Calculated properties

We ran PET-OMat-S (machine-learned potential) on Ga$_3$Al$_3$As$_2$Sb$_4$ (Cm) and found that its bulk modulus B is 50 GPa.